Calculated properties

When RuGaCl6 in R-3 (+1.5% biaxial strain in the (0001) plane) is calculated with DFT (PBEsol), the density of states within about 0.2 eV of the Fermi level is 0.546 states/eV per atom, the spin polarisation near the Fermi level is -59.09 %, the largest spin moment on one atom is 0.624 μB, the energy relative to the unstrained cell is 1.688 meV/atom and the mean in-plane stress, positive in tension is 0.865 GPa.